Calculated properties

gas-phase ligand exchange Cu(iPr-amd) + AlH3 → CuH + AlH2(iPr-amd), iPr-amd: N,N'-diisopropylacetamidinate
functional: collision theory for hard spheres 5 Å across
remark: not checked against measurements; no saddle was found, and the real rate may be far lower; the pair may be trapped as a complex
log10 of an upper limit on the rate constant (cm³ molecule⁻¹ s⁻¹) at 100 °C in the high-pressure limit: -9.4
log10 of an upper limit on the rate constant (cm³ molecule⁻¹ s⁻¹) at 200 °C in the high-pressure limit: -9.3
log10 of an upper limit on the rate constant (cm³ molecule⁻¹ s⁻¹) at 300 °C in the high-pressure limit: -9.3
log10 of an upper limit on the rate constant (cm³ molecule⁻¹ s⁻¹) at 400 °C in the high-pressure limit: -9.2

amorphous In-Zn mixed oxide with a molar In-to-Zn ratio of 1:3, O atom (bonded to 1 In and 3 Zn at 1.96 to 2.13 Å) (the lower in coupling of 2 such), defect-free, melt-quenched sample 4
functional: r2SCAN with semicore states
remark: such values missed their lab check; a learned potential made the glass
¹⁷O QCC (C_Q): -3.61 MHz

SiO₂ on Si₀.₇₅Ge₀.₂₅(110) biaxially strained to the Si lattice constant, mean line of the regular Ge atoms inside the Si0.75Ge0.25 in a stack
functional: PBEsol ΔSCF on HSE06 geometries
remark: one small model of the interface
Ge 2p binding-energy shift from gaseous GeH₄, with the solid referenced to the VBM of Si₀.₇₅Ge₀.₂₅ and the gas to the vacuum level: -7.56 eV

zincblende Si₀.₅Ge₀.₅ (space group #216), interstitial Fe, alloy with ordered site occupancy, spin-only moment 3 μ_B at charge state +1, 2 μ_B at charge state 0
functional: DD-r2SCAN
remark: from an extrapolated curve; such barriers missed their lab check, and real ones can be far lower
classical electron trapping barrier from configuration-coordinate potential energy curves, defect charge +1 before capture: 0.71 eV
classical activation energy for hole capture at charge 0, from the CC diagram: 0.28 eV

asymmetric 88° grain boundary (0 -1 1)/(2 3 -1) in δ-Ni2Si
functional: DFT-PBEsol
remark: not checked against measurements
specific grain boundary energy: 0.62 J/m^2

gas-phase dissociation GaMe2(O2CH) → GaMe2 + O2CH
functional: CCSD(T)//ωB97X-D3(BJ)
remark: not checked against measurements
BDE at 0 K: 5.29 eV

dissociative electron ionisation of an isolated AlH₂F molecule into AlHF⁺, atomic hydrogen and 2 outgoing electrons
functional: ωB97M-V//ωB97X-D3(BJ)
remark: not checked against measurements
thermochemical reaction threshold ΔE(0 K): 11.26 eV

hydroxylated α-cristobalite SiO₂(101) (single silanols, 4.9 OH/nm²), O atom (in Cl3H2Hf2O3; bonded to H and Hf; accepting an H bond from O) of the adsorbed product of the step Hf-O-H* + HfCl4 → Hf-O-HfCl3* + HCl (earlier: HfCl4 binds at O-H and loses Cl as HCl, then H2O replaces the grafted group's Cl with OH, releasing HCl (three times)), θ = 0.61 nm⁻²
functional: HSE06 ΔSCF on r2SCAN+rVV10 geometries
remark: its lab check passed, but had no case like this; the product may have lower forms
O 1s core ionization energy (relative to the vacuum level of the surface with no adsorbate, calibrated using one experimental peak): 538.16 eV
O 1s BE shift from the substrate signal: 0.21 eV

S in place of one Co atom 3.0 Å below the Co/Si-terminated CoSi(100) surface, S relaxes off the site
functional: BEEF-vdW on rescaled rev-vdW-DF2 geometries
remark: the same calculation in rev-vdW-DF2 missed its lab check on pure metals; the clean slab may be magnetic
substitution energy E_sub with μ_S = E(H₂S) − E(H₂) in the gas phase and μ_Co from FM bulk Co: 3.68 eV

the gas-phase dissociative ionization e⁻ + RuF(CO)3 → Ru(CO)3 + F⁺ + 2 e⁻
functional: PBE0-D3(BJ)//ωB97X-D3(BJ)
remark: not checked against measurements
thermochemical reaction threshold ΔE(0 K): 21.57 eV

In-Ga-Zn oxide (amorphous, 4:2:3 metal atomic ratio), Zn atom (bonded to 4 O; 3.05 Å from the defect) at interstitial H (charge -1; as H on metal; nearest metals Zn at 1.7 Å, In at 2.0 Å, Ga at 2.5 Å, Zn at 3.0 Å and In at 3.1 Å)
functional: HSE06 on r2SCAN geometries
remark: such values missed their lab check; a learned potential made the glass; usually not the lowest form at this charge; includes a lasting rearrangement of the glass
zinc-67 quadrupolar coupling C_Q: -22.0 MHz

sigma-5 (310)[001] symmetric tilt grain boundary in fcc Cu with Zr impurity, Cu substitutional site, 2.7 Å off the boundary plane, 1 solute/0.81 nm²
functional: DFT (r2SCAN)
remark: this method missed its lab check
ΔE_seg (bulk Cu substitutional reference, negative = exothermic segregation): -0.31 eV